1. rhombohedral TlCO₃ (R3̄): r2SCAN energy of formation -1.2 eV/atom
2. tetragonal InZn₂Mg₂ (P4/mbm): r2SCAN energy of formation -0.1 eV/atom
3. monoclinic NpFr₃F₇ (Cm): r2SCAN energy of formation -3.4 eV/atom
4. monoclinic Pt₂Pd₃Rh₂ (C2/m): r2SCAN energy of formation 0.0 eV/atom